Simulation summary

We ran r2SCAN+U+rVV10 on MgVO3 (space group Cmcm) (remark: the magnetic order is undecided) and found that its magnetic moment is 0.00 μB/atom.
We ran r2SCAN on LiNi4Sb12 (space group Im-3) and found that its magnetic moment is 0.00 μB/atom.
When Ti$_3$CBi (space group Cmcm) is calculated with r2SCAN, the magnetic moment is 0.00 μB/atom.
We ran r2SCAN on the niobium chromium boride Nb$_2$CrB$_2$ (space group P4/mbm) (remark: the magnetic order is undecided) and found that its magnetic moment is 0.03 μB/atom.
When CdZn$_4$Se$_4$S (space group Imm2) is calculated with r2SCAN, the magnetic moment is 0.00 μB/atom.
We ran r2SCAN+rVV10 on SrIn2I8 (space group C2/m) and found that its magnetic moment is 0.00 μB/atom.
When the barium hafnium oxide Ba$_4$Hf$_3$O$_{10}$ (space group I4/mmm) is calculated with r2SCAN, the magnetic moment is 0.00 μB/atom.
When the iron cobalt germanide FeCo$_3$Ge (space group R-3m) is calculated with r2SCAN, the magnetic moment is 1.45 μB/atom.
We ran r2SCAN+rVV10 on Zn$_2$Sn$_2$SbP$_3$ (space group C2) and found that its magnetic moment is 0.00 μB/atom.
We ran r2SCAN on the Li-Nd-In compound Li$_2$Nd$_3$In$_4$ (space group Amm2) (remark: 4f moments left out) and found that its magnetic moment is 0.00 μB/atom.
When the cesium barium bromide CsBaBr$_3$ (space group R3c) is calculated with r2SCAN+rVV10, the magnetic moment is 0.00 μB/atom.
When the titanium gallium nitride Ti$_6$Ga$_2$N (space group P-3m1) is calculated with r2SCAN, the magnetic moment is 0.00 μB/atom.
We ran r2SCAN+U on double perovskite La$_2$MnTiO$_6$ and found that its magnetic moment is 0.00 μB/atom.
When the molybdenum cobalt phosphide MoCoP (space group Pnma) is calculated with r2SCAN (remark: the magnetic order is undecided), the magnetic moment is 0.05 μB/atom.
We ran r2SCAN on the iron nickel silicide FeNiSi (space group Pnma) and found that its magnetic moment is 0.00 μB/atom.
When the lanthanum yttrium oxide La$_3$YO$_6$ (space group R-3) is calculated with r2SCAN, the magnetic moment is 0.00 μB/atom.
We ran r2SCAN on LiGaAs$_2$O$_7$ (space group C2) and found that its magnetic moment is 0.00 μB/atom.
We ran r2SCAN on alpha-gadolinium metaborate (remark: the magnetic order is undecided) and found that its magnetic moment is 0.70 μB/atom.
We ran r2SCAN on Ca3SiBr2 (space group Immm) and found that its magnetic moment is 0.00 μB/atom.
When strontium hydride (space group Fm-3m) is calculated with r2SCAN, the magnetic moment is 0.00 μB/atom.
When La3Al5TaO14 (space group C2) is calculated with r2SCAN (remark: the magnetic order is undecided), the magnetic moment is 0.04 μB/atom.
When FeGaSn (space group Fddd) is calculated with r2SCAN, the magnetic moment is 0.76 μB/atom.
We ran r2SCAN on the lanthanum manganese iron sulfide La$_3$MnFeS$_7$ (space group P6$_3$) and found that its magnetic moment is 0.00 μB/atom.
We ran r2SCAN on Zr5Sb4 (space group P63/mcm) and found that its magnetic moment is 0.00 μB/atom.
We ran r2SCAN on SrH(OH) (space group P2$_1$/m) and found that its magnetic moment is 0.00 μB/atom.
When NiAs-type MnSe (space group P63/mmc) is calculated with r2SCAN, the magnetic moment is 0.00 μB/atom.
We ran r2SCAN on K2Al2As2O7 (space group P-3m1) and found that its magnetic moment is 0.00 μB/atom.
When CuInTeS (space group I2$_1$2$_1$2$_1$) is calculated with HSE06, the magnetic moment is 0.00 μB/atom.
We ran r2SCAN+U on the sodium gadolinium copper fluoride NaGdCu$_2$F$_8$ (space group I422) (remark: the magnetic order is undecided) and found that its magnetic moment is 0.42 μB/atom.
When Sb$_2$SiTe$_4$ (space group R-3m) is calculated with r2SCAN+rVV10, the magnetic moment is 0.00 μB/atom.
When La$_3$SbI$_3$ (space group I4$_1$32) is calculated with r2SCAN+rVV10, the magnetic moment is 0.00 μB/atom.
We ran r2SCAN on Sr2Ca2P2O (space group I4/mmm) and found that its magnetic moment is 0.00 μB/atom.